Calculated properties

1. low-density amorphous InGaZnO₄ (5.53 g/cm³) with one O atom replaced by F, parent site O, CN = 4: Zn (1.98 Å), In (2.15, 2.40, 2.40 Å): r2SCAN meta-GGA (remark: a learned potential made the glass; not checked against measurements; one site in one model; in a larger cell the conduction band may take its electrons) Ec − ε(+/-) -0.81 eV